two-atom system of uncharged Mn and Fe in free space, best candidate found for the electronic ground state / scalar-relativistic r²SCAN / HOMO eigenvalue at an interatomic distance of 1.8 Å -3.39 eV / HOMO eigenvalue at an interatomic distance of 2 Å -4.07 eV / HOMO eigenvalue at an interatomic distance of 2.2 Å -4.21 eV
clean α-Al2O3(0001), C atom (in C5H5; bonded to H and 2 C; one of 4 alike) of reacted ZrCp(NMe2)3 (split into C6H18N3Zr (on Al and O) and C5H5 (on Al)), surface coverage 0.73 nm⁻² / PBEsol ΔSCF on r²SCAN+rVV10 geometries (remark: its lab check passed, but had no case like this; other products may be lower) / C 1s XPS binding energy referred to the vacuum level of the surface before adsorption and calibrated to a single measured peak 288.24 eV
(2×2)-O/Ru(0001) (0.25 ML, hcp hollow), N atom (bonded to 3 H, and to Ru of the surface) of intact adsorbed NH3, surface coverage 0.99 nm⁻² / r²SCAN on r²SCAN+rVV10 geometries / Bader charge on N in the ground state -1.19 e / Q_Bader of N (final state, incl. core-hole charge) -1.32 e / adsorbate's uptake of Bader electrons in response to core ionisation (overstates the charge transfer) 0.36
amorphous InGaZnO4, Ga atom (bonded to 4 O; 3.74 Å from the defect) at an O vacancy (charge 0; the missing O was bonded to 3 In and 1 Zn; nearest metals In at 1.7 Å, Zn at 1.7 Å, In at 2.3 Å, In at 2.6 Å and Ga at 3.6 Å) / r2SCAN (remark: such values missed their lab check; a learned potential made the glass; the sign means little, as η is near 1) / ⁷¹Ga NMR quadrupolar coupling parameter C_Q 9.2 MHz / EFG asymmetry parameter η 0.97
m-hafnium(IV) oxide, scandium substituting for hafnium complexed with carbon substituting for oxygen (Sc_Hf–C_O), charge +2, at a 3-fold site of O, C1 symmetry, local vibrational mode: the 2nd highest of 2, mainly a stretch of O-C / PBEsol at r²SCAN's lattice (remark: its lab check passed, but had no case like this; may lie within the host's longitudinal optical band) / harmonic vibrational frequency 878 cm-1
Mn2(CO)10/α-cristobalite SiO2(101), single-silanol density 4.9 nm⁻², molecular adsorption, coverage 0.61 nm⁻² / r²SCAN+rVV10 / substrate deformation energy E_def,sub 0.08 eV / adsorbate distortion energy 0.02 eV / interaction energy of the deformed adsorbate and surface -0.79 eV / nonlocal dispersion component of E_ads -0.46 eV
reaction MoO2Br2* + Si* → MoO2Br* + SiBr* on Si-terminated tetragonal MoSi2(112) precovered with 12.1 O per nm², 1.24 nm² of surface per periodic cell / rev-vdW-DF2 (remark: the layer has a lower arrangement that the search missed; the barrier may be too high, as the path starts above the reactants' lowest state; the saddle has no imaginary mode on a rigid slab; the surface itself rearranges; the layer rearranges into a higher form than its reference, and a lower one may exist; may include a further rebuilding of the surface) / molybdenum-bromine distance in the activated complex (bond being broken) 2.75 angstrom / Br-Si separation at the saddle point for the nascent bond 3.48 angstrom / total net Bader charge of the adsorbed species in the TS geometry -2.24 e / change in forward activation energy on including zero-point energy 0.01 eV
reaction MoH2Cp2* → MoH2(Cp)* + (Cp)* on Mo(321) / RPBE//rev-vdW-DF2 (remark: the saddle has no imaginary mode on a rigid slab; it probably has a faster way to split; the top lies below the separated reactants or products) / transition-state energy relative to the adsorbed reactant -0.04 eV / TS energy vs. gas-phase reactant -2.25 eV
RuAl (Pm-3m), (3 -1 1) surface, unreconstructed, vicinal to Al-ended (100), lowest-energy edge termination in PBEsol at midway chemical potentials, whose least coordinated atom is Al with 6 neighbours, stoichiometric / RPBE on rescaled PBEsol geometries (remark: not checked against measurements) / workfunction 3.99 eV
the gas-phase ligand exchange InCl3 + SiH3N(CH3)2 → In(N(CH3)2)Cl2 + SiH3Cl / ωB97X-D3(BJ) / length of the newly formed In–N bond in the first product 1.98 angstrom / MBO(In–N) for the new bond in the first product 1.10 / Hirshfeld charge of In in the first product 0.66 e / Si-Cl distance (new bond, second product) 2.05 angstrom / Si–Cl Mayer bond order in the second product (new bond) 1.13 / net charge on Si in the second product from Hirshfeld population analysis 0.34 e
bare W(110), reaction Ti(NMe2)4 → C8H23N4Ti* + H* (by C-H scission; Ti(NMe2)4 = tetrakis(dimethylamido)titanium), 1.13 nm² cell / rev-vdW-DF2//r²SCAN+rVV10 (remark: not checked against measurements) / E(adsorbed products) − E(separated reactants) -4.13 eV
gallium monoarsenide (#216), Frank partial bounding an intrinsic stacking fault, partial with b = 1/3⟨111⟩ bounding a (111) stacking fault, ξ ∥ ⟨110⟩, lowest-energy core of those found, dipole supercell with cores 18 Å apart / r2SCAN (remark: not checked against measurements) / smallest Ga-As bond distance at the As core of the dislocation 2.40 angstrom / largest Ga–As bond distance at the As core 2.64 angstrom / minimum As-As bond length at the As core 2.52 angstrom / longest As–As bond length in the As dislocation core 2.53 angstrom